{"compound": "diamond-cubic Ge", "space_group": "Fd-3m", "system": "Al on Ge's site next to As on Ge's site, at the measured lattice, charge 0, C3v symmetry", "method": "DFT-r2SCAN", "⟨d(Al–Ge)⟩ (defect Al, 3 neighbors, 64-site cell, 1 k-point) [Å]": 2.441, "total magnetic moment (spin contribution) [μB]": 0}